First-principles data

formula, system, functional, remark, ratio of the out-of-plane polarization in the middle of the film to that of the bulk [%]
short-circuited Au(111)/wurtzite Ga0.67Sc0.33N(0001)/Au(111) capacitor, "8 cation layers, ordered zigzag chains of the minority cation, mismatch taken up by straining the fcc Au, abrupt interfaces, no domain walls", r2SCAN+rVV10, not checked against measurements, 97
a shorted capacitor of polar (Pca21) HfO2 (001) between W(110) electrodes, "10 cation planes thick, bcc W strained to fit the film, abrupt single-domain model, polarization counted from cubic fluorite", r2SCAN+rVV10, not checked against measurements, 105
orthorhombic (Pca2_1) Hf0.5Zr0.5O2(111) ferroelectric capacitor with Ru(0001) electrodes at zero bias, "6-cation-plane ordered-alloy film, hcp Ru electrodes strained to the film's in-plane lattice, abrupt monodomain model, P referenced to cubic fluorite, top electrode's interfacial plane replaced by Mo, polarization directed away from the top interface", r2SCAN+rVV10, not checked against measurements, 128
orthorhombic (Pca2_1) ZrO2(001) ferroelectric capacitor with W(110) electrodes at zero bias, "8 cation planes thick, bcc W strained to fit the film, abrupt single-domain model, polarization counted from cubic fluorite, with 1 O removed for each outermost cation at its top interface, polarized away from the top interface", r2SCAN+rVV10, not checked against measurements, 111
Ir(001)/P4mm-PbZr0.5Ti0.5O3(001)/Ir(001) junction in short circuit, "17 cation monolayers, terminated by (Zr,Ti)O2 planes, ordered alloy, strained fcc Ir fitted to the film, sharp single-domain model", r2SCAN+rVV10, "not checked against measurements; carriers spilled into the film in r2SCAN+rVV10, so barriers and fields reflect a pinned band edge, not the interface", 90
wurtzite-phase Al0.67Sc0.33N (0001) layer between two grounded Ti-terminated TiN (111) contacts, "thickness 8 cation planes, minority-cation zigzag chains, B1 TiN at the film's in-plane lattice, abrupt single-domain model, top electrode's interfacial metal atoms all swapped for W, P pointing down, away from the top interface", r2SCAN+rVV10, not checked against measurements; the electrode is strained by up to 5.6%; an electrode reconstructed, 105
"MFM capacitor at V = 0 (film: Pca21 Hf0.5Zr0.5O2 (001), both electrodes: TiN (111) with Ti termination)", "8 cation planes thick, ordered alloy, rock-salt TiN strained to fit the film, abrupt single-domain model, polarization counted from cubic fluorite, with Sc in place of all the outermost cations and 1/2 O removed for each outermost cation at its top interface, polarized toward the top interface", r2SCAN+rVV10, not checked against measurements; the film became distorted at an interface, 89
short-circuited Pt(111)/wurtzite Al0.67Sc0.33N(0001)/Pt(111) capacitor, "8 cation monolayers, zigzag cation ordering, fcc Pt electrodes strained to the film's in-plane lattice, abrupt single-domain, electrode metal of the first plane at the top interface swapped for Ti, P pointing from the bottom interface toward the top one", r2SCAN+rVV10, not checked against measurements; an electrode reconstructed, 95